Calculated properties

Within GGA-PBEsol, Zn substituting for Fe in FeCoPdNi (space group P4mm) (1 in 8) is found to have an electronic DOS in a window of about ±0.4 eV centered on the Fermi energy of 1.052 states/eV per atom, a spin polarisation near the Fermi level of -66.81 %, a net spin magnetic moment per cell of 41.24 Bohr magnetons and a maximum site-projected spin moment of 2.789 Bohr magnetons.
Within MGGAC, neutral nitrogen at an interstitial site (N_{i}) in Ta4Al3 (space group P6/mmm, #191) (28-atom cell) is found to have an electronic DOS in a window of about ±0.4 eV centered on the Fermi energy of 0.598 states/eV per atom.
An iron atom occupying a palladium lattice site (FePd) (site 1 of 3) in Pd3CuSe6 (space group R3, #146) (1 in 12) was studied in r2SCAN+rVV10, where its electronic DOS in a window of about ±0.4 eV centered on the Fermi energy equals 0.452 states/eV per atom.
A lead atom occupying a tin lattice site (PbSn) (site 1 of 4) in Ba2Ga3Sn5 (space group C222, #21) (1 in 15) was studied in optB88-vdW, where its electronic DOS in a window of about ±0.4 eV centered on the Fermi energy equals 0.429 states/eV per atom.
A neutral Sn-on-Hf antisite in HfSnSe2Te2 (space group P-3m1) (24-atom cell) was studied in rVV10, where its electronic DOS in a window of about ±0.4 eV centered on the Fermi energy equals 0.306 states/eV per atom.
Ca3Mg3Pd5AuGa6 (space group C2/m, #12) (close pair) was studied in HSE, where its electronic DOS in a window of about ±0.4 eV centered on the Fermi energy equals 0.337 states/eV per atom.
AuSnSb (space group P2_13, #198) was studied in HSE, where its electronic DOS in a window of about ±0.4 eV centered on the Fermi energy equals 0.283 states/eV per atom.
A zirconium atom occupying a titanium lattice site (ZrTi) (14-fold site) in Ti3Mo2Ni (space group P4/mmm, #123) (8.33% Zr) was studied in HISS, where its electronic DOS in a window of about ±0.4 eV centered on the Fermi energy equals 0.811 states/eV per atom.
Within TASK, neutral antisite hafnium on the vanadium sublattice (Hf_{V}) (4-fold site) in HfV6P4 (space group P-6m2, #187) (33-atom cell) is found to have an electronic DOS in a window of about ±0.4 eV centered on the Fermi energy of 0.731 states/eV per atom.
YURh4B4C2 (space group Cmmm, #65) was studied in HSE, where its electronic DOS in a window of about ±0.4 eV centered on the Fermi energy equals 0.173 states/eV per atom, its spin polarisation near the Fermi level equals 9.47 % and its maximum site-projected spin moment equals 1.946 Bohr magnetons.
Zn substituting for Al in Hf3AlN2 (space group P63/mmc) (1 in 8) was studied in GGA-PBEsol, where its electronic DOS in a window of about ±0.4 eV centered on the Fermi energy equals 0.414 states/eV per atom.
Within optB88-vdW, Ba2CuO3 (space group Immm, #71) is found to have an electronic DOS in a window of about ±0.4 eV centered on the Fermi energy of 0.128 states/eV per atom.
Within r2SCAN+SOC, an indium atom occupying a gallium lattice site (InGa) in WNi6Ga (space group P4/mmm, #123) (1 in 4) is found to have an electronic DOS in a window of about ±0.4 eV centered on the Fermi energy of 0.694 states/eV per atom.
A lanthanum atom occupying a calcium lattice site (LaCa) in CaAl4 (space group I4/mmm, #139) (1 in 9) was studied in BEEF-vdW, where its electronic DOS in a window of about ±0.4 eV centered on the Fermi energy equals 0.365 states/eV per atom.
Within TM, a neutral vacant gallium site (VGa) in Sr3GaO (space group Pm-3m, #221) (40-atom cell) is found to have an electronic DOS in a window of about ±0.4 eV centered on the Fermi energy of 0.586 states/eV per atom.
Within r²SCAN, a zinc atom occupying a palladium lattice site (ZnPd) (next to 1 In, 6 Pd and 7 Ti) in Ti2Pd3In (space group P-3m1, #164) (1 in 18) is found to have an electronic DOS in a window of about ±0.4 eV centered on the Fermi energy of 0.783 states/eV per atom.
Within WC, a niobium atom occupying a titanium lattice site (NbTi) in Ti2RhPtGa2 (space group P-6m2, #187) (25% Nb) is found to have an electronic DOS in a window of about ±0.4 eV centered on the Fermi energy of 0.588 states/eV per atom.
Within GGA-PBEsol, PtNiCu2 (space group I-4m2, #119) (remark: doubtful: the average over energy may be far from the value at the Fermi level itself, and can even change the other way) is found to have an electronic DOS in a window of about ±0.4 eV centered on the Fermi energy of 1.186 states/eV per atom.
Within HSE, a sodium atom occupying a zirconium lattice site (NaZr) (8-fold site) in ZrNiCuAl (space group P-6m2, #187) (1 in 8) is found to have an electronic DOS in a window of about ±0.4 eV centered on the Fermi energy of 0.424 states/eV per atom.
A ruthenium atom occupying an iridium lattice site (RuIr) in CaZrIr4Si4 (space group P4/mmm, #123) (1 in 12) was studied in r²SCAN, where its electronic DOS in a window of about ±0.4 eV centered on the Fermi energy equals 0.304 states/eV per atom.
A palladium atom occupying an aluminum lattice site (PdAl) in G-phase MnAl12 (1 in 24) was studied in WC, where its electronic DOS in a window of about ±0.4 eV centered on the Fermi energy equals 0.382 states/eV per atom.
Au substituting for Pd (site 1 of 4) in Fe2CoPd9 (space group P4/mmm) (1 in 36) was studied in GGA-PBEsol, where its electronic DOS in a window of about ±0.4 eV centered on the Fermi energy equals 1.133 states/eV per atom, its spin polarisation near the Fermi level equals -54.35 %, its net spin magnetic moment per cell equals 45.25 Bohr magnetons and its maximum site-projected spin moment equals 3.291 Bohr magnetons.
Within r2SCAN+SOC, a tantalum atom occupying a calcium lattice site (TaCa) in CaPd2Ga3 (space group P6/mmm, #191) (1 in 6) is found to have an electronic DOS in a window of about ±0.4 eV centered on the Fermi energy of 0.377 states/eV per atom.
A bromine atom occupying a sulfur lattice site (BrS) (site 5 of 5) in Zr4S5SeTe2 (space group Pm, #6) (1 in 15) was studied in r2SCAN-L, where its electronic DOS in a window of about ±0.4 eV centered on the Fermi energy equals 0.310 states/eV per atom.